Calculated properties

compound, symmetry, case, functional, remark, result
Ca4Pt3, R-3m, -, MACE-MPA-0 (machine-learned potential), -, energy of formation -0.85 eV per atom
trirutile-type MgBi2O6, -, "point defect Ti_Mg, 1-in-4 replacement", DFT-HSE06, -, substitution energy -2.61 eV
In2NAs, P1, "point defect As_i⁰, relative to the pure elements, supercell of 24 atoms", DFT-PBEsol, doubtful, defect formation energy 1.91 eV
(001) Nb6Mo5Co surface, Immm, film 6.7 angstroms in thickness, DFT-PBEsol, -, surface energy 3.03 J/m²
TaNb2Ge2, P4/mbm, -, DFT-PBEsol, -, density of states within about 0.2 eV of the Fermi level 0.596 states/eV per atom
Ca2Cu4Zn3Al, P-4m2, "point defect Cu_Zn⁰ (5-fold site), 30-atom host supercell", vdW-DF-C09, -, density of states within about 0.4 eV of the Fermi level 0.438 states/eV per atom
KRbLi2Te2, P4mm, -, DFT-HSE06, -, volume 31.3 Å³ per atom
UB2O6, C2/c, "sheet, 1 layer", PBEsol+U+D4, -, hole mass (harmonic mean over directions) 5.356 m_e
K2SiAsP, Ima2, -, DD-RSH-CAM, -, computed band gap 2.13 eV
A15 Mo3Ir, -, "point defect Ti_Mo, 1-in-24 replacement", r2SCAN+D3(BJ), -, substitution energy -1.24 eV
CuAs3O8, C2/m, "point defect Ge_As (6-fold site), 1-in-12 replacement", DFT-PBEsol, -, net spin moment of the cell 1.074 μB; largest spin moment on one atom 0.230 μB
Mg3Y3IrAgCu, P3, "point defect Vac_Mg⁰, relative to the pure elements, supercell of 27 atoms", r2SCAN+SOC, doubtful: it includes the strain energy of another functional's geometry, defect formation energy 1.48 eV
(010) ordered PbS0.4Se0.2Te0.4 surface, C2/m, film 8.7 angstroms in thickness, DFT-HSE06, -, surface energy 0.21 J/m²
Zn6SSe5, Pmm2, "point defect Cd_Zn (site 3 of 4), 1-in-24 replacement", DFT-r2SCAN, -, substitution energy 0.34 eV
RhCuSe4, P2/m, "point defect Fe_Cu, 1-in-4 replacement", PET-OMat-S (machine-learned potential), doubtful: this method may have relaxed the cell to another structure than the given one, substitution energy 0.26 eV
Y4SnPTe2, P2/m, "point defect I_Te (site 1 of 2), 1-in-8 replacement", rMS-RPBEl, -, density of states within about 0.4 eV of the Fermi level 0.341 states/eV per atom
Y4Zn4AlPb, P4/m, -, r2SCAN+SOC, doubtful, density of states within about 0.4 eV of the Fermi level 0.593 states/eV per atom
ferroelectric LiNbO3, R3c, "Lu substituting for Nb, 1 in 8", r2SCAN+rVV10, doubtful: it includes the strain energy of another functional's geometry, substitution energy 3.67 eV
Sc4Cu2ZnAl, R-3m, -, DFT-r2SCAN, -, energy of formation -0.36 eV per atom
YNiCuZn, R3m, -, PET-OMat-S (machine-learned potential), without LO-TO splitting, top optical phonon 232 cm⁻¹
(110) Sc2ZnAl surface, P4/mmm, film 9.3 angstroms in thickness, mBEEF, doubtful: it includes the strain energy of another functional's geometry, surface energy 1.38 J/m²
(110) CaLa5 surface, P4/mmm, film 5.1 angstroms in thickness, MACE-MPA-0 (machine-learned potential), -, surface energy 0.58 J/m²
(110) MgHfZrAg surface, P4mm, film 8.9 angstroms in thickness, DFT-HSE06, -, density of states within about 0.2 eV of the Fermi level 0.671 states/eV per atom
Nb3Ti3Ge2Si, P-62m, -, DFT-r2SCAN, -, density of states within about 0.4 eV of the Fermi level 0.755 states/eV per atom